Computed values

HISS run on H-decorated V_O near the interface between amorphous Al2O3 and the (-201) face of β-Ga2O3, 6.0 Å into β-Ga2O3 from interface 1 (remark: one site in one model; a metastable level in HSE06; the passivant doesn't stay bonded at the defect; its depth differs with its charge; the same calculation in HSE06 missed its lab check) finished: transition level above valence band of β-Ga2O3 (+3/+2) = 4.33 eV
HISS run on HfO2 (Pca21), N on O's site, on the O site with 3 Hf neighbours at a mean 2.10 Å, net spin 0 μB at charge +3 and 1 μB at charge +2 (remark: it has rearranged away from the named sites; a lower electronic state was found; the carrier changes its orbital on the way; one vibration describes it poorly; from an extrapolated curve; such barriers missed their lab check, and real ones can be far lower) finished: classical capture barrier from the configuration-coordinate curves (electron capture at charge +3) = 0.00 eV
rev-vdW-DF2//r²SCAN+rVV10 run on F-adsorbed Ag(100) (θ = 9.0 F/nm², initially adsorbate-free surface), reaction 1/2 F2(g) → F(surface), surface area of 1.33 nm² per cell (remark: r2SCAN+rVV10 missed its lab check) finished: mean reaction energy (from zero up to this coverage) = -2.44 eV, mean reaction energy (from 6.0 per nm² up to this coverage) = -2.13 eV
rev-vdW-DF2 run on reaction of Ni(CO)4 gas with 4 O3 gas to form solid nickel, 4 CO2(g) and 4 O2(g) (remark: this method missed its lab check, putting depositions too far uphill) finished: electronic reaction energy = -15.18 eV, reaction free energy with each gas at 1 bar (200 °C) = -16.68 eV, reaction free energy with each gas at 1 bar (300 °C) = -17.02 eV, reaction free energy with each gas at 1 bar (400 °C) = -17.35 eV
LAK on r²SCAN geometries run on Ga-Zn-O in the amorphous phase (Ga:Zn at. ratio 1:1), Zn atom (bonded to 4 O and 1 H; to 4 O without the defect; 2.21 Å from the defect) at an O vacancy holding one H (charge +1; as H on metal; the missing O was bonded to 2 Ga and 1 Zn; nearest metals Ga at 1.8 Å, Ga at 1.9 Å, Zn at 2.6 Å, Zn at 2.9 Å and Ga at 3.3 Å) (remark: such values missed their lab check; a learned potential made the glass) finished: quadrupole coupling C_Q of ⁶⁷Zn = 17.9 MHz
RPBE + harmonic transition-state theory on rescaled r²SCAN geometries and vibrations run on Pd (Fm-3m), P migration by the interstitial mechanism, under 1 bar each of PH3 and H2, as if the solution stayed dilute and no compound formed (remark: not checked against measurements; run without spin, though r2SCAN would give the crystal moments; beyond the dilute limit, so only a formal value) finished: log10 of the permeability in atoms/(m s) (100 °C) = 21.5, log10 of the permeability in atoms/(m s) (400 °C) = 22.4, log10 of the permeability in atoms/(m s) (800 °C) = 23.0
hybrid DFT (HSE06) run on V_O–NH complex near the o-Hf0.5Zr0.5O2(100)/a-Al2O3 interface, 0.0 angstroms inside the Al2O3 (amorphous) from interface 1 (remark: one site in one model; the passivant doesn't stay bonded at the defect; not checked against measurements) finished: binding energy (positive if bound) relative to a free NH radical (charge +1 before and after) = 3.91 eV
r²SCAN with HSE06 band edges run on B3 AlP, Rh(Al) center, using elemental reference phases for the atomic chemical potentials (remark: not checked against measurements) finished: formation energy with Fermi level in mid gap = 2.34 eV, most stable charge with Fermi level in mid gap = 0.00 e
DLPNO-CCSD(T)/CBS//B3LYP-D4 plus ωB97M-V/SMD solvation run on the aqueous cleavage of the Si-H bond of SiH(OH)2-H by F⁻, 3 further explicit waters, etchant at 1 mol/L, associative path (remark: this method missed its lab check) finished: Gibbs energy of the reactant complex relative to the separated reactants (25 °C) = 20.8 kJ/mol, Gibbs energy of the first transition state relative to the separated reactants (Si-F forms, 25 °C) = 50.4 kJ/mol, Gibbs energy of the first intermediate relative to the separated reactants (adduct, 25 °C) = 31.4 kJ/mol, Gibbs energy of the second transition state relative to the separated reactants (Si-H breaks, 25 °C) = 81.4 kJ/mol, Gibbs energy of the second intermediate relative to the separated reactants (with the bond broken and a new group on the center, 25 °C) = 58.8 kJ/mol, Gibbs energy of the product complex relative to the separated reactants (25 °C) = -64.0 kJ/mol
RPBE//rev-vdW-DF2 run on adsorbed PF3 on Al/Ru-terminated RuAl(110) (remark: the same calculation in rev-vdW-DF2 missed its lab check) finished: adsorption energy (negative if bound) = -1.50 eV, formation energy (against HF(g), PH3(g) and H2(g)) = -2.52 eV
binary-encounter-Bethe (BEB) theory on G0W0 levels//ωB97X-D3(BJ) run on gaseous Zn(NHMe)2, name: bis(methylamido)zinc (remark: not checked against measurements) finished: electron-impact ionization rate coefficient (Maxwellian electrons, kT = 2 eV) = 6.1e-16 m³/s, electron-impact ionization rate coefficient (Maxwellian electrons, kT = 3 eV) = 3.9e-15 m³/s, electron-impact ionization rate coefficient (Maxwellian electrons, kT = 5 eV) = 2.1e-14 m³/s, electron-impact ionization rate coefficient (Maxwellian electrons, kT = 10 eV) = 1e-13 m³/s
harmonic transition-state theory on RPBE//rev-vdW-DF2 run on the reaction Co(acac)3* → Co(acac)2* + acac* on Co/Si-terminated CoSi(100) precovered with 2.6 CH3 per nm², 1.56 nm² cell, acac: acetylacetonate (remark: the surface itself rearranges; DFT didn't follow the whole path; an earlier saddle may be higher; may be too fast, as any rise to the separated fragments isn't counted; the reactant is unbound in this method, so this means little) finished: log10 of the forward rate constant in s⁻¹ (200 °C) = -1.3, log10 of the forward rate constant in s⁻¹ (300 °C) = 1.1, log10 of the forward rate constant in s⁻¹ (400 °C) = 2.7
DFT (PBEsol) run on Bi_3 supported on the 0.5 ML (2×1) phase of O chemisorbed in the threefold hollows of W(110), not reacted with the substrate (remark: the same calculation in r2SCAN+rVV10 missed its lab check) finished: energy of the heaped or upright form less the flat-lying form = 1.68 eV
DFT (PBEsol) run on pristine Ir(111), band of the antisymmetric Mo-O stretch of O bonded to Ir and Mo (one mode per cell) at the reacting site after the step MoO2Cl2 → MoO2Cl* + Cl*, in-plane cell area of 1.0 nm² (remark: such values missed their lab check in r2SCAN+rVV10; the product may have lower forms) finished: harmonic wavenumber = 771 cm-1
harmonic transition-state theory on rev-vdW-DF2 run on CoH(PF3)4(ads) → Co(PF3)4(ads) + H(ads) on CoSi2(111) (Si termination, Si precoverage 6.1 nm⁻²), in-plane cell area 1.49 nm² (remark: this method missed its lab check on clean surfaces' barriers; the surface itself rearranges; the barrier may be too low, as DFT didn't follow the whole path) finished: log10 of the backward rate constant in s⁻¹ (300 °C, per site at unit coverages) = 0.7
BEEF-vdW on rev-vdW-DF2 geometries run on adsorbate-free rutile-type SnO2(110), ordered monolayer of the alcohol C18H38O (R-OH → RO* + H*, R = octadecyl, H* on a surface anion) (remark: not checked against measurements; sensitive to the slab's thickness; a small difference, which magnifies errors) finished: reaction energy per added molecule (on going from 2.33 to 3.11 per nm², negative if favourable) = -1.7 eV